DFT results

Formula; Symmetry; System; Theory; Remark; Result
Ga2ScB3N6; P-62m; on the lattice of Ga2AlB3N6; rev-vdW-DF2; doubtful; hole effective mass (harmonic mean over directions) 0.990 m₀
ordered In₀.₁₂₅Ga₀.₃₇₅Al₀.₅N; P3m1, #156; +2.25% axial strain along [0001] at fixed cross-section; DFT (PBEsol); -; "hole effective mass (harmonic mean over directions) 0.728 m₀; energy difference ΔE with respect to the unstrained lattice 6.426 meV atom⁻¹; σ (uniaxial, tension positive) 8.139 GPa"
SrCaOsH₆; F4̄3m, #216; -; DFT (PBEsol); doubtful; hole effective mass (harmonic mean over directions) 6.558 m₀
N₂O; Pnma, #62; external pressure of 8 GPa; GLLB-SC; doubtful; hole effective mass (harmonic mean over directions) 3.756 m₀
C6H18B3Cl6N3Pb3; R3c; -; rVV10; doubtful; hole effective mass (harmonic mean over directions) 1.563 m₀
ScLiHfSe₄; Imma, #74; -; DFT (r2SCAN); -; hole effective mass (harmonic mean over directions) 0.395 m₀
InGaO₃; Cmc2₁, #36; +2% equibiaxial strain in (010); r2SCAN+D3(BJ); -; "hole effective mass (harmonic mean over directions) 1.498 m₀; energy difference ΔE with respect to the unstrained lattice 7.510 meV atom⁻¹; ⟨σ∥⟩ (tension positive) 5.036 GPa"
MgZn5O6; C222; -1.6% biaxial strain in the (010) plane; DFT (r2SCAN); -; "hole effective mass (harmonic mean over directions) 0.673 m₀; energy difference ΔE with respect to the unstrained lattice 1.974 meV atom⁻¹; ⟨σ∥⟩ (tension positive) -1.627 GPa"